DFT results

When diethyl disulfide adsorbed on methylated amorphous SiO$_2$ with 2.8 × 10¹⁴ Si-CH$_3$/cm² and 1.4 × 10¹⁴ OH/cm² (SiOCH model) (1.45 nm² cell) is calculated with transition-state theory on optB88-vdW//r2SCAN+rVV10 (remark: not checked against measurements; one patch of a glass that a learned potential made; the slab may have a lower form), the Arrhenius activation energy E$_a$,des for desorption of the intact molecule, T = 250 °C is 0.84 eV, the log10 of the first-order rate constant for molecular desorption in s⁻¹ at 150 °C is 7.0, the log10 of the first-order rate constant for molecular desorption in s⁻¹ at 250 °C is 8.9, the log10 of the first-order rate constant for molecular desorption in s⁻¹ at 350 °C is 10.2 and the log10 of the first-order rate constant for molecular desorption in s⁻¹ at 450 °C is 11.1.

When (3-aminopropyl)triethoxysilane adsorbed on clean tungsten (110) surface (1.13 nm² cell) is calculated with transition-state theory on r2SCAN+rVV10, the Arrhenius activation energy E$_a$,des for desorption of the intact molecule, T = 250 °C is 2.86 eV, the log₁₀ of the Arrhenius prefactor for desorption of the intact molecule, in s⁻¹, at 250 °C is 21.2, the log10 of the first-order rate constant for molecular desorption in s⁻¹ at 150 °C is -12.9, the log10 of the first-order rate constant for molecular desorption in s⁻¹ at 250 °C is -6.3, the log10 of the first-order rate constant for molecular desorption in s⁻¹ at 350 °C is -1.9 and the log10 of the first-order rate constant for molecular desorption in s⁻¹ at 450 °C is 1.2.

We ran transition-state theory on r2SCAN+rVV10 on bis(ethylcyclopentadienyl)ruthenium adsorbed on a full inhibitor layer of benzenethiol (bound by PhSH → C6H5* + S* + ½ H2; 1.9 per nm²) on clean ruthenium (0001) surface (1.57 nm² cell) (remark: not checked against measurements; with estimated vibrations) and found that its Arrhenius activation energy E$_a$,des for desorption of the intact molecule, T = 250 °C is 0.80 eV, its log₁₀ of the Arrhenius prefactor for desorption of the intact molecule, in s⁻¹, at 250 °C is 18.2, its log10 of the first-order rate constant for molecular desorption in s⁻¹ at 150 °C is 8.7, its log10 of the first-order rate constant for molecular desorption in s⁻¹ at 250 °C is 10.5 and its log10 of the first-order rate constant for molecular desorption in s⁻¹ at 350 °C is 11.7.

When pyrrole adsorbed on non-crystalline Al$_2$O$_3$ with 7.2 surface OH groups per square nanometer (1.11 nm² cell) is calculated with transition-state theory on HSE06-D3(BJ)//r2SCAN+rVV10 (remark: not checked against measurements; includes a surface proton's move; one patch of a glass that a learned potential made; the slab has a lower form), the Arrhenius activation energy E$_a$,des for desorption of the intact molecule, T = 250 °C is 0.96 eV, the log10 of the first-order rate constant for molecular desorption in s⁻¹ at 150 °C is 5.1, the log10 of the first-order rate constant for molecular desorption in s⁻¹ at 250 °C is 7.3, the log10 of the first-order rate constant for molecular desorption in s⁻¹ at 350 °C is 8.8 and the log10 of the first-order rate constant for molecular desorption in s⁻¹ at 450 °C is 9.8.